Computed values

Q: What does PBEsol at r²SCAN's lattice give for a defect pair of a carbon-for-oxygen substitution and a germanium-for-silicon substitution in α-quartz silicon(IV) oxide (charge 0, C1 symmetry, local vibrational mode: the only one, an asymmetric Si-C-Ge stretch, in a phonon gap) (remark: its lab check passed, but had no case like this)?
A: The harmonic frequency is 1010 1/cm.

Task: estimate the r²SCAN+rVV10 result for a gain peak (mostly the umbrella of CH3 bonded to C) in the infrared difference spectrum (after less before, reacting groups only, field normal to the surface, 20 cm-1 line width) of the step Si-H* + Hf(NEtMe)4 → Si-Hf(NEtMe)3* + HNEtMe on Si(100)-(2×1), with one H on each dimer atom (1.2 nm² cell) (remark: the product may have lower forms).
Answer: harmonic vibrational frequency 1383 1/cm